{"formula": "Si₅Ge₄Sn", "sg": "Imm2, No. 44", "case": "neutral Si-on-Sn antisite defect (Si_Sn), 50-atom supercell, referenced to the pure elements", "xc": "DFT-LDA", "remark": "doubtful: it includes the strain energy of another functional's geometry", "E_f [eV]": -0.27}
{"formula": "Nb₂Mo₂Ge₃Si₅", "sg": "Amm2, No. 38", "case": "neutral Si monovacancy (V_Si) (next to 1 Ge, 3 Mo, 2 Nb and 4 Si), 36-atom supercell, referenced to the pure elements", "xc": "DFT-LDA", "remark": "doubtful: it includes the strain energy of another functional's geometry", "E_f [eV]": 3.39}
{"formula": "InAl₃N₄", "sg": "P3m1, No. 156", "case": "neutral N monovacancy (V_N) (site 2 of 4), 32-atom supercell, referenced to the pure elements", "xc": "DFT (PBEsol)", "E_f [eV]": 4.52}
{"formula": "SnSi₅", "sg": "P2₁/m, No. 11", "case": "neutral Si monovacancy (V_Si) (site 3 of 5), 24-atom supercell, Sn-rich conditions", "xc": "DFT-LDA", "remark": "doubtful: it includes the strain energy of another functional's geometry", "E_f [eV]": 2.56}